Calculated properties

When YbCo2Ga2 [I4/mmm] ((001) plane strained biaxially by -2%) is calculated with HSE06, the theoretical bandgap energy is 0.00 eV.
We ran LDA on Pb3Nb2O8 [R-3m] and found that its theoretical smallest valence-to-conduction band gap at the same k-point is 3.128 eV.
When CaGa2AsPO7 [R3] is calculated with r2SCAN, the theoretical smallest valence-to-conduction band gap at the same k-point is 3.961 eV.
When ordered Cd0.375Hg0.625Te [R3m] is calculated with r2SCAN, the calculated density is 6.909 g/cm³, the mean nearest-neighbor separation is 2.844 Å, the unit-cell parameter a is 4.650 Å, the cell length c is 90.91 Å and the ⟨d⟩ from the Hg site to its 4 NNs is 2.847 Å.